With r2SCAN+D3(BJ), we obtain for triclinic C$_{5}$H$_{7}$N$_{11}$O$_{6}$ [P$\bar{1}$, #2] (at 2 gigapascals) (remark: doubtful) an electron effective mass m* of 5.33 m_0.